When monoclinic MnCrO$_{3}$(SeO$_{3}$) (P2$_{1}$) is calculated with r2SCAN+U+rVV10, the shear modulus is 27 GPa and the Young's modulus is 67 GPa.
We ran r2SCAN+rVV10 on triclinic C$_{6}$H$_{4}$O$_{4}$N$_{2}$ (P$\bar{1}$) and found that its shear modulus is 14 GPa and its Young's modulus is 35 GPa.
When SnO2 (P42/mnm) is measured, the band gap is 3.5 eV (rutile). When cassiterite (SnO$_{2}$) is calculated with HSE06, the calculated band gap is 2.93 eV.
We ran r²SCAN on the (001) face of orthorhombic Cs$_{2}$FeO$_{4}$ (Pnma) and found that its adsorption energy of O by r2SCAN is 3.23 eV, its adsorption energy of Cl by r2SCAN is 0.88 eV and its adsorption energy of O less that of Cl by r2SCAN is 2.35 eV.
Experimentally, AgGaTe2 (I-42d) has a band gap of 1.32 eV (chalcopyrite, 300 K) and a band gap of 1.32 eV (chalcopyrite, direct). We ran QSGW with the vertex on chalcopyrite AgGaTe$_{2}$ and found that its band gap by QSGW with the vertex is 1.37 eV and its least direct gap by QSGW with the vertex is 1.37 eV.
When Ba3ZrNb5O12 (P4/nmm) is calculated with r²SCAN, the elongation of the equilibrium shape is 1, the flatness of the equilibrium shape is 1.121, the share of the equilibrium shape on its main form of face is 36 %, the mean surface energy of the equilibrium shape is 1.33 J/m², the formation energy of a 5 nm particle is -2.844 eV per atom and the sphericity of the equilibrium shape is 0.87.
When the (11$\bar{2}$0) face of hexagonal Ba$_{2}$NiSi$_{3}$ (P$\bar{6}$2m) (no spin) is calculated with r²SCAN, the surface energy is 0.66 J/m².
We ran HSE06+D3 on monoclinic VSCl (C2/m) and found that its calculated band gap is 1.78 eV.
When monoclinic MgScAlO$_{4}$ (C2/m) is calculated with HSE06, the volume is 10.7 Å³ per atom.
We ran the study of adsorption in HSE06+D4 (starting from r2SCAN's structures) on the (100) face of cubic MgTi$_{3}$N$_{4}$ (Pm$\bar{3}$m) (remark: on one of two sides that nearly tie) and found that its adsorption energy of O by HSE06+D4 is -0.054 eV.
When tetragonal Ag$_{2}$InBSe$_{4}$ (I$\bar{4}$) is calculated with HSE06, the calculated band gap is 1.56 eV.
As measured, SnSe (Pnma) has a density of 6.179 g/cm³ (273 K) and a cohesive energy of 619 kJ/mol (heats of formation). When rock-salt SnSe (Fm$\bar{3}$m) is calculated with r2SCAN+rVV10, the density is 6.14 g/cm³, the cohesive energy is 3.50 eV/atom and the states at Fermi level is 0.012 per eV per atom.
We ran r2SCAN+rVV10 on monoclinic YCI (C2/m) and found that its density is 5.12 g/cm³, its energy above competing phases is -17 meV/atom, its cohesive energy is 5.55 eV/atom and its states at Fermi level is 0.33 per eV per atom.
We ran r²SCAN on orthorhombic SrPdGa$_{3}$ (Cmcm) (face: (0 1 0)) and found that its surface energy of the lowest termination of (010) is 0.81 J/m² and its work function of the lowest termination of (010) is 2.22 eV.
When the (01-15) surface of Tm4N3S (R-3m) is calculated with r²SCAN, the work function is 3.04 eV.
We ran r2SCAN+rVV10 on orthorhombic NaGdGeO$_{4}$ (Pnma) and found that its bulk modulus is 94 GPa.